{"formula": "tetragonal Mg4CBr4", "sg": "No. 139", "case": "at p = 6 GPa", "xc": "DFT (r2SCAN)", "average volume per atom [Å3/atom]": 18.2}
{"formula": "tetragonal CdTiO2Se", "sg": "No. 123", "xc": "LAK", "N(E) within ~0.2 eV of E_F [states/eV per atom]": 0.107}